1. a-In-Zn-O (cation ratio In:Zn = 1:1), Zn atom (bonded to 4 O; 3.52 Å from the defect) at an O vacancy (charge 0; the missing O was bonded to 1 In and 2 Zn; nearest metals Zn at 1.4 Å, Zn at 1.7 Å, In at 1.9 Å, Zn at 3.4 Å and Zn at 3.5 Å): r²SCAN (remark: not checked against measurements; a learned potential made the glass; with the core hole its sign may differ) initial-state Zn 1s binding-energy shift (relative to its element's mean in the defect-free film) -0.05 eV, initial-state Zn 1s binding-energy shift (relative to the same atom without the defect) -0.02 eV
2. formation of atomic Cu and GeH3Cl from CuCl and GeH3 by gas-phase abstraction: transition-state theory with Eckart tunneling on CCSD(T)//ωB97X-D3(BJ) (remark: not checked against measurements; overstated, as the saddle lies below the reactants; its basis overbinds saddles with such heavy atoms, so the barrier is probably too low) log10 of the rate constant in cm³ molecule⁻¹ s⁻¹ (100 °C, high-pressure limit) -9.5, log10 of the rate constant in cm³ molecule⁻¹ s⁻¹ (200 °C, high-pressure limit) -9.8, log10 of the rate constant in cm³ molecule⁻¹ s⁻¹ (300 °C, high-pressure limit) -10.1, log10 of the rate constant in cm³ molecule⁻¹ s⁻¹ (400 °C, high-pressure limit) -10.4
3. Ga dangling bond (backed by two As and one O) with added NH2 near the interface of Al2O3 on cation-terminated In0.5Ga0.5As(001), In0.5Ga0.5As side, 0.4 Å from interface 1, i.e. the upper (001) face of In0.5Ga0.5As with cation termination meeting Al2O3: r²SCAN (remark: one site in one model; shallow levels aren't counted; a lower structure may be missing) stable charge across the gap of In0.5Ga0.5As 0.00 e
4. the reaction SiH2Cl2* → SiH2Cl* + Cl* on Ni/Si-terminated NiSi(111) precovered with 0.6 iPr-dad per nm², 1.54 nm² cell, iPr-dad: 1,4-diisopropyl-1,4-diazabutadiene: optB88-vdW//rev-vdW-DF2 (remark: not checked against measurements) reaction energy (each species adsorbed separately) -1.41 eV
5. Ge vacancy near the interface of pseudomorphic Si on Si0.75Ge0.25(001), Si0.75Ge0.25 side of interface 1, d = 7.5 Å, NN = 2 Ge + 2 Si: HSE (remark: one site in one model; one charge is only metastable; includes a wider rearrangement of the stack; this method missed its lab check) vertical level above valence band of Si0.75Ge0.25 (charge +2 to +1) 0.04 eV, relaxation energy after the vertical transition (charge +2 to +1) 0.12 eV, vertical level above valence band of Si0.75Ge0.25 (charge +1 to +2) -0.22 eV, relaxation energy after the vertical transition (charge +1 to +2) 0.14 eV, mass-weighted displacement ΔQ between the charge states (+2/+1) 4.3 amu^½ Å
6. wurtzite gallium(III) nitride (P63mc), Al at the Ga position next to Zn at the Ga position (Al(Ga)–Zn(Ga)), q = 0, S = 1/2, approximately C1 symmetry: HSE net spin on all the Al atoms 0.00 electrons, net spin on all the Ga atoms -0.03 electrons, net spin on all the N atoms 0.99 electrons, net spin on all the Zn atoms 0.04 electrons
7. first transition state of the OH⁻ (with N(CH3)4⁺) cleavage of the Si-Ge bond in Si(GeH3)2(OH)-GeH3, a cluster model of SiGe, in water, 3 further explicit waters, etchant at 1 mol/L, its parts already together, associative path; at this point: Si-O forms: ωB97M-V/SMD//B3LYP-D4 Si-Ge Wiberg bond order (bond to the leaving group) 0.93, intrinsic atomic orbital charge on the central Si 0.70 e, intrinsic atomic orbital charge on the leaving Ge 0.20 e, Si-O Wiberg bond order (forming bond) 0.11
8. gaseous Al(iPr)Cl, name: chloro(isopropyl)aluminium: G0W0@ωB97X-D3(BJ)//ωB97X-D3(BJ) (remark: not checked against measurements) binding energy of occupied level 1 (counted from the highest, with levels of like energy grouped) 7.9 eV, binding energy of occupied level 2 (counted from the highest, with levels of like energy grouped) 10.0 eV, binding energy of occupied level 3 (counted from the highest, with levels of like energy grouped) 10.7 eV, binding energy of occupied level 4 (counted from the highest, with levels of like energy grouped) 11.8 eV, binding energy of occupied level 5 (counted from the highest, with levels of like energy grouped) 12.4 eV, binding energy of occupied level 6 (counted from the highest, with levels of like energy grouped) 12.4 eV
9. pristine Al(111) after an uptake of 3.6 Br atoms nm⁻², recoil ejection of Br from the surface, T = 0 K, cell area A = 0.83 nm², outward recoil ⊥ surface, outermost Br bound to 1 surface Al: r2SCAN molecular dynamics (remark: this method missed its lab check on differences between elements' cohesive energies) threshold recoil energy (at which the Br leaves as BrAl) 3.48 eV
10. beta-gallium(III) oxide, Hf at the Ga position next to Li at the Ga position (Hf(Ga)–Li(Ga)), charge +1, spin 1, on the Ga site with 4 O at a mean 1.84 Å and the Ga site with 6 O at a mean 2.00 Å, about C1 symmetry, nucleus: Ga with 6 O at 1.92 to 2.09 Å, 2.02 Å from the atom with the most spin: HSE (remark: the isotropic part lacks core polarization) principal ⁶⁹Ga hyperfine value (smallest in size) -31.6 MHz, principal ⁶⁹Ga hyperfine value (middle in size) -31.7 MHz, principal ⁶⁹Ga hyperfine value (largest in size) -32.6 MHz
11. amorphous In-Ga oxide (In:Ga = 1:1), O atom (bonded to 1 In and 2 Ga at 1.84 to 2.20 Å), defect-free, quenched sample 6: r2SCAN with semicore states (remark: such values missed their lab check; a learned potential made the glass) quadrupole coupling C_Q of ¹⁷O -6.02 MHz
12. short-circuited IrO2(101)/P4mm-PbZr0.5Ti0.5O3(001)/IrO2(101) heterostructure with O-terminated IrO2 at both interfaces, 11 cation planes thick, ending in (Zr,Ti)O2, ordered alloy, rutile IrO2 strained to fit the film, abrupt single-domain model, planes counted from the interface that the polarization points away from: r2SCAN+rVV10 (remark: not checked against measurements; the electrode is strained by up to 5.9%; an electrode reconstructed) density of states at the Fermi level in cation plane 7 2.8e-05 per eV per cation, density of states at the Fermi level in cation plane 8 0.00014 per eV per cation, density of states at the Fermi level in cation plane 9 0.0011 per eV per cation, density of states at the Fermi level in cation plane 10 0.010 per eV per cation, density of states at the Fermi level in cation plane 11 0.044 per eV per cation
13. HfZrO4 (Pc), Si on Hf's site next to a vacancy of O, polar orthorhombic phase, Hf and Zr in alternate (001) planes, charge -2, at a 3-fold site of O, C1 symmetry, atom: the defect's Si, with 2 O, 1 Zr and 1 Hf as neighbours: r²SCAN single-atom (Einstein) wavenumber (stiffest axis, with all other atoms held) 466 cm-1, single-atom (Einstein) wavenumber (middle axis, with all other atoms held) 437 cm-1, single-atom (Einstein) wavenumber (softest axis, with all other atoms held) 224 cm-1
14. the reaction CH3OH* → CH2OH* + H* on Ir(111) precovered with 2.9 PF3 per nm², 1.03 nm² cell: harmonic transition-state theory on RPBE//rev-vdW-DF2 (remark: any barrier to entering the layer is left out) log10 of the reaction probability per collision from the gas (300 °C, if the layer doesn't block it) -9.8
15. a-In-Zn-O (cation ratio In:Zn = 1:2), Zn atom (bonded to 4 O; 3.27 Å from the defect) at an O vacancy holding one H (charge +1; as H on metal; the missing O was bonded to 2 In and 2 Zn; nearest metals Zn at 1.9 Å, In at 2.1 Å, In at 2.2 Å, Zn at 2.7 Å and Zn at 3.4 Å): r²SCAN (remark: not checked against measurements; a learned potential made the glass; includes a lasting rearrangement of the glass; without the cell's charged background, about 0.2 eV higher per unit of positive charge; with the core hole its sign may differ) initial-state Zn 1s binding-energy shift (relative to its element's mean in the defect-free film) 0.03 eV, initial-state Zn 1s binding-energy shift (relative to the same atom without the defect) -0.05 eV
16. a-Al2O3 with an areal fluorine density of 7.2×10¹⁴ cm⁻², ligand transfer F* + AlCl2(CH3) → Cl* + AlFCl(CH3), which hands Cl to a top Al atom (originally bonded to 2 O and 2 F), A = 1.11 nm² per surface cell: transition-state theory on r2SCAN+rVV10 (remark: this method missed its lab check on barriers; a higher saddle may lie on the way; one patch of a glass that a learned potential made; the products lie above the transition state; the surface is metastable, as it has a lower form) log10 of the rate constant of crossing the barrier in s⁻¹ (from the adsorbed state, 150 °C) 4.8, log10 of the rate constant of crossing the barrier in s⁻¹ (from the adsorbed state, 250 °C) 6.3, log10 of the rate constant of crossing the barrier in s⁻¹ (from the adsorbed state, 350 °C) 7.3
17. amorphous In-Ga-Zn oxide (In:Ga:Zn = 5:1:6), O atom (neighbours Zn at 2.00 Å (which has 4 O), Zn at 2.01 Å (4 O), In at 2.14 Å (6 O), In at 2.34 Å (6 O)), defect-free, quenched sample 6: r2SCAN ΔSCF (remark: not checked against measurements; a learned potential made the glass) core-level O 1s binding-energy shift (relative to its element's mean in the defect-free film) -0.04 eV
18. gaseous Al2(hmds)2(Me)2(NH2)2 in the saturated vapor over solid Al2(hmds)2(Me)2(NH2)2, molecular crystal, space group P21/c, 2 formula units per primitive cell, hypothetical packing copied from the Ga analogue: r2SCAN-D4//rev-vdW-DF2 (remark: the same calculation in rev-vdW-DF2 missed its lab check on differences between like compounds; melting and decomposition are ignored; this method overstates metal-organics' vapor pressures, on average over tenfold; a very soft mode may overstate the entropy and pressure) mole fraction (at the temperature where the vapor pressure is 1 Torr) 1
19. amorphous indium gallium zinc oxide with an atomic ratio of In:Ga:Zn = 2:3:1, In atom (neighbours O at 2.10, 2.11, 2.14, 2.16, 2.31 and 2.37 Å; nearest metal In at 2.99 Å; 4.02 Å from the defect) at an O vacancy with one H 3.3 Å away (charge 0; as H on metal; the missing O was bonded to 2 In, 1 Ga and 1 Zn; the metals nearest to the vacant site are In at 1.9 Å, In at 2.0 Å, In at 2.6 Å, In at 2.8 Å and Ga at 3.4 Å): LAK on r2SCAN geometries (remark: not checked against measurements; a learned potential made the glass; the isotropic part lacks core polarization; this form is never the stable one in HSE06) isotropic ¹¹⁵In hyperfine coupling 56.7 MHz, principal ¹¹⁵In hyperfine value (smallest in size) 55.8 MHz, principal ¹¹⁵In hyperfine value (middle in size) 56.5 MHz, principal ¹¹⁵In hyperfine value (largest in size) 57.7 MHz
20. reaction Ni(CH2CHCH2)(Cp)* → Ni(CH2CHCH)(Cp)* + H* on Al/Ni-terminated NiAl(110) precovered with 10.7 H per nm², lateral cell area: 0.94 nm²: RPBE//rev-vdW-DF2 (remark: the barrier may be too high, as the path starts above the reactants' lowest state; the reactant is unbound in this method, so this means little) activation barrier from the adsorbed reactant 1.92 eV
21. reaction Cu(hfac)(vtms)* → Cu(vtms)* + hfac* on Al-terminated θ-CuAl2(001) precovered with 13.7 H per nm², 1.83 nm² cell, hfac: hexafluoroacetylacetonate, vtms: vinyltrimethylsilane, SiC5H12: harmonic transition-state theory on r2SCAN+rVV10//rev-vdW-DF2 (remark: the same calculation in rev-vdW-DF2 missed its lab check on clean surfaces' barriers; the surface itself rearranges; the layer rearranges into a higher form than its reference, and a lower one may exist; it may split as it lands; may include a further rebuilding of the surface; may be too fast, as any rise to the separated fragments isn't counted) log10 of the forward rate constant in s⁻¹ (200 °C) 11.8, log10 of the forward rate constant in s⁻¹ (300 °C) 12.0, log10 of the forward rate constant in s⁻¹ (400 °C) 12.1
22. hydroxylated (001) surface of monoclinic HfO2, with 7.6 bridging OH per square nanometre, ordered monolayer of the silanetriol C10H7F17O3Si (O-H* + R-Si(OH)3 → O-Si(OH)2R* + H2O, R = 1H,1H,2H,2H-perfluorodecyl), 1-molecule cell, 3.79 molecules/nm²: BEEF-vdW on rev-vdW-DF2 geometries (remark: not checked against measurements; the silanes aren't cross-linked) reaction energy per molecule (from the uncoated surface and the gas, negative if favourable) -1.45 eV
23. Nb_2 supported on bare W2N(001) with the tetragonal β-Mo2N structure: GGA-PBEsol (remark: the surface is metastable, as it has a lower form; the same calculation in r2SCAN+rVV10 missed its lab check; reactions weren't searched for, so a lower one may exist) energy of a form that breaks surface bonds, relative to the lowest intact form -1.25 eV
24. Sb-substituted anatase TiO2 with 4 of the Ti atoms replaced and 1 removed in every 12 formula units, lowest in energy of the arrangements tried, cell shape and volume relaxed, space group P1, parent anatase cell axes with a ≤ b: PBEsol on r2SCAN+rVV10 geometries (remark: this method missed its lab check) optical permittivity along a 5.24, optical permittivity along b 5.25, optical permittivity along c 5.08
25. reaction Al(CH3)3* → Al(CH3)2* + CH3* on Al-terminated RuAl(100) precovered with 2.5 Me-amd per nm², 1.61 nm² cell, Me-amd: N,N'-dimethylacetamidinate: harmonic transition-state theory on RPBE//rev-vdW-DF2 (remark: the layer rearranges into a higher form than its reference, and a lower one may exist; any barrier to entering the layer is left out) log10 of the reaction probability per collision from the gas (300 °C, if the layer doesn't block it) -24.2
26. zinc-blende CdTe (F-43m), Os on Cd's site, charge +2, atom: Cd with 4 Te at 2.81 to 2.98 Å, 4.6 Å from the defect: r2SCAN ΔSCF (remark: such values missed their lab check, which had only other elements) core-level Cd 3d binding-energy shift (relative to the perfect crystal) 0.49 eV, initial-state part of the Cd 3d shift (relative to the perfect crystal) 0.55 eV, final-state (screening) part of the Cd 3d shift (relative to the perfect crystal) -0.06 eV
27. fourth transition state in the aqueous cleavage of the Si-Si bond of Si(OSiH3)2(SiH3)-SiH3 (a cluster model of silicon under its native oxide) by F⁻, 3 further explicit waters, etchant at 1 mol/L, associative path; at this point: H transfer: ωB97M-V/SMD//B3LYP-D4 intrinsic atomic orbital charge on the central Si 1.53 e, intrinsic atomic orbital charge on the leaving Si -0.10 e
28. amorphous indium gallium zinc oxide with an atomic ratio of In:Ga:Zn = 2:1:3, O atom (bonded to 3 In and 1 Zn; 3.76 Å from the defect) (the higher in coupling of 2 such) at interstitial H (charge -1; as a hydroxyl; nearest metals Zn at 2.3 Å, Zn at 2.4 Å, Ga at 2.7 Å, Zn at 2.9 Å and Ga at 3.0 Å): r²SCAN (remark: such values missed their lab check; a learned potential made the glass; it may ionize in a larger cell; metals trap two of the electrons, and in HSE06 such forms are almost never as stable as charge +1) quadrupole coupling C_Q of ¹⁷O 2.43 MHz, field-gradient asymmetry η 0.79
29. isolated Co atom dissolved in a-SiOₓ of composition x = 1.5, charge state +1, averaged over cells: r2SCAN+rVV10 on r2SCAN geometries (remark: not checked against measurements; the glass is a bond-switching model) barrier to migrate 10 Å from its lowest site 1.75 eV
30. amorphous InGaZnO4 (cooled at 3 K/ps), O atom (neighbours Ga at 1.77 Å (which has 3 O), Zn at 1.96 Å (4 O), In at 2.19 Å (5 O); 3.48 Å from the defect) at an O vacancy (charge +2; the missing O was bonded to 1 Ga and 2 Zn; nearest metals Zn at 2.2 Å, Ga at 2.7 Å, Zn at 2.8 Å, Zn at 3.0 Å and Ga at 3.5 Å), 1 eV broadening, energy scale calibrated to ZnO's measured peak: r2SCAN with half a core hole (remark: such values missed their lab check; a learned potential made the glass; includes a lasting rearrangement of the glass) onset of the O K-edge absorption (where the cross-section reaches 0.25 Mb) 531.73 eV, centroid of the O K-edge absorption (over 528 to 548 eV) 538.79 eV, peak energy of the O K-edge absorption (1st of 3 peaks) 533.1 eV, peak energy of the O K-edge absorption (2nd of 3 peaks) 538.7 eV, peak energy of the O K-edge absorption (3rd of 3 peaks) 545.2 eV
31. zinc-blende gallium(III) phosphide (F-43m), Pt at the Ga position (Pt(Ga)), charge -2, spin 1/2, about Cs symmetry, nucleus: Pt with 4 P at 2.32 to 2.33 Å, part of the defect and with the most spin: HSE net spin on the atom (in its Voronoi cell) 0.417 electrons, net s spin on the atom (in its PAW sphere) 0.002 electrons, net p spin on the atom (in its PAW sphere) 0.017 electrons, net d spin on the atom (in its PAW sphere) 0.286 electrons
32. Ti(N(CH3)2)4 adsorbed on Si-terminated C54-TiSi2(111) precovered with 3.9 N(CH3)2 per nm², lateral cell area: 1.82 nm²: optB88-vdW//rev-vdW-DF2 (remark: the same calculation in rev-vdW-DF2 missed its lab check on clean surfaces; the search may have missed a lower arrangement of the layer; it binds differently on the clean surface) change in adsorption energy from the clean surface (positive if weaker) 1.12 eV